MnCoGe (P6₃/mmc, No. 194)
functional: DFT-LDA
heat of formation: -0.20 eV per atom

MoPdSi (Pnma, No. 62)
functional: AM05
average DOS within approximately ±0.4 eV of the Fermi level: 0.735 states/eV per atom

TiS₂O₆ (P-3m1, No. 164)
functional: SevenNet-l3i5+D3(BJ) (machine-learned potential)
heat of formation: -1.76 eV per atom

GaSCl (Amm2, No. 38), +1.5% biaxial strain in (001), no Poisson relaxation
functional: DFT-LDA
remark: doubtful: it relaxed to a cell whose proportions differ from the given one's by over 8%
strain energy: 2.243 meV per atom
half-trace of the in-plane stress tensor (compression negative): 1.252 GPa